We ran r2SCAN+rVV10 with HSE06 band edges on monoclinic Ag2SiS3(10-1) on a trigonal La2O3(0001) substrate and found that its VBO (Ag2SiS3 relative to La2O3) is 0.889 eV and its CBO (Ag2SiS3 relative to La2O3) is -1.88 eV.